First-principles data

Task: estimate the r2SCAN+rVV10 with HSE06 band edges result for P2_1/m titanium trisulfide (001) grown on F-43m copper(I) bromide (110).
Answer: valence offset (film less substrate) 0.09 eV and conduction offset (film less substrate) -1.02 eV

Task: estimate the r2SCAN+rVV10 with HSE06 band edges result for a Cmcm Nb2B3(010) contact on F-43m aluminum phosphide (110) (remark: this method failed a lab check: a barrier's change between two metals on one substrate).
Answer: electron barrier 1.01 eV and hole barrier 1.26 eV

Task: estimate the r2SCAN+rVV10 with HSE06 band edges result for R-3m KNdS2(0001) on Pmn21 Ag3PS4(010) (remark: 4f levels left out).
Answer: valence offset (film less substrate) 1.89 eV and conduction offset (film less substrate) 2.67 eV

Task: estimate the r2SCAN with HSE06 band edges result for Na on AlAs(001) (remark: this method failed a lab check: a barrier's change between two contacts on one III–V crystal; this method failed a lab check: a barrier's change between two nitrides or other such compounds on Si or Ge).
Answer: electron barrier 0.60 eV and hole barrier 1.39 eV

Task: estimate the r2SCAN+rVV10 with HSE06 band edges result for a CuAu(101)/BaO-terminated barium stannate (001) (cubic perovskite structure) stack.
Answer: electron barrier 0.18 eV

Q: What does HSE06+SOC give for the junction between InP0.9375As0.0625 and GaSb0.75P0.25, pseudomorphic on InP(001)?
A: The electron barrier from the first layer into the second is 0.461 eV, the hole barrier from the first layer into the second is -0.913 eV, the computed first layer's gap is 1.309 eV and the computed second layer's gap is 0.858 eV.

Task: estimate the HSE result for I-42d copper indium telluride (001) grown on F-43m cadmium selenide (100), lattice match 2 (remark: not checked against measurements).
Answer: valence offset (film less substrate) 1.28 eV and conduction offset (film less substrate) 0.72 eV

Task: estimate the r2SCAN+rVV10 result for the P6_3/mmc titanium aluminum carbide 312 (0001)/P2_1/m zirconium tritelluride (001) interface.
Answer: work of separation 2.52 J/m², shortest distance across 2.71 Å and contact potential -0.02 eV

Q: What does r2SCAN+rVV10 give for Immm Sr2PdO3(001) on F-43m AlAs(111)A?
A: The work of separation is 1.50 J/m², the shortest distance across is 1.80 Å and the interface dipole is -2.23 eV.

Task: estimate the r2SCAN+rVV10 with HSE06 band edges result for a P-3m1 zirconium ditelluride (0001) contact on P6_3/mmc molybdenum disulfide (0001) (remark: this method failed a lab check: a barrier's change between two metals on one substrate).
Answer: electron barrier 0.87 eV and hole barrier 0.57 eV

Task: estimate the r2SCAN+rVV10 result for the Fm-3m magnesium sulfide (100)/I4_1/a strontium molybdate (001) interface.
Answer: work of separation 1.11 J/m², shortest distance across 2.06 Å and interface dipole 0.53 eV

Task: estimate the r²SCAN result for lutetium monosilicide on a germanium(100) substrate.
Answer: interface energy 0.17 J/m²

Task: estimate the r²SCAN result for Pt(001) contact on GaAs(001) with As replaced by S at the interface (sheet concentration of 0.78×10¹⁴ atoms/cm²) (remark: the reference site may not be converged; an idealized interface; this method failed its lab check on Si and Ge).
Answer: segregation energy (from the interior of GaAs) -1.09 eV

Task: estimate the r2SCAN with HSE06 band edges result for osmium dioxide on a 6H-SiC(0001) substrate (remark: this method failed its lab check).
Answer: electron barrier 1.69 eV and hole barrier 1.22 eV

Task: estimate the r2SCAN with HSE06 band edges result for alumina covered by largely disordered Hf3Au, with 2 interfacial O atoms per nm² (remark: a learned potential made the glass; doubtful).
Answer: hole barrier 4.742 eV

Q: What does r2SCAN with HSE06's opening give for an a-SiO2/largely crystalline HfO2 stack with a dipole layer of 50% Tb/50% Zr oxide (remark: a learned potential made the glass; 4f levels left out)?
A: The computed slab gap is 5.087 eV.

Task: estimate the r²SCAN result for TiAl2 on a 6H-SiC(000-1) substrate.
Answer: interface energy 1.59 J/m²

Q: What does r2SCAN+rVV10 give for P63/mmc Ti2AlN(0001) on Cmcm ZrSi2(010)?
A: The work of separation is 5.38 J/m², the shortest distance across is 2.56 Å and the contact potential is -0.52 eV.

Q: What does HSE06+SOC give for AlAs/Si0.0625Ge0.9375 on GaAs(110)?
A: The hole barrier from the first layer into the second is -1.213 eV, the computed first layer's gap is 1.969 eV and the computed second layer's gap is 0.736 eV.

Q: What does r²SCAN give for Sc0.6Ti0.4O1.7 on SiGe (remark: a learned potential made the glass; this method failed its lab check)?
A: The insulator density is 3.516 g/cm³ and the insulator's optical permittivity is 4.293.

Task: estimate the r2SCAN+rVV10 result for a sodium(110)/zirconium nitride (001) (rock salt structure) stack.
Answer: work of separation 0.72 J/m², work of adhesion (at most twice the metal's surface energy) 0.53 J/m², contact angle 0 degrees and spacing 2.70 Å

Task: estimate the r2SCAN+rVV10 result for the Pnma platinum silicide (101)/R-3m bismuth selenide (0001) interface (remark: this method failed a lab check: work of separation).
Answer: work of separation 0.64 J/m²

Q: What does r2SCAN+rVV10 with HSE06 band edges give for an I4_1/amd dimolybdenum nitride (101) contact on F-43m ScPtSb(110) (remark: this method failed a lab check: a barrier's change between two metals on one substrate)?
A: The electron barrier is 0.85 eV and the hole barrier is -0.07 eV.

Q: What does r2SCAN+rVV10 give for the I4/mcm pentamolybdenum trisilicide (100)/P-6m2 tantalum nitride (11-20) interface?
A: The work of separation is 4.09 J/m², the shortest distance across is 2.07 Å and the contact potential is -0.34 eV.